Computed values

compound; symmetry; case; functional; result; measured
ZrSn3S6Te2; P3m1; -; HSE06+D3(BJ); density of states within about 0.4 eV of the Fermi level 0.134 states/eV per atom; -
AlIn5As6; P-31m; -; PBEsol+D3(BJ); energy of formation -0.04 eV per atom; -
ZrSSe; P21/m; +1.5% biaxial strain in the (100) plane; r²SCAN+D3(BJ); calculated band gap 0.91 eV; ZrSSe (P-3m1): band gap = 1.46 eV (single crystal, n-type, approximate)
Mo3W; Fm-3m; -; GGA-PBEsol; volume 15.4 Å³ per atom; -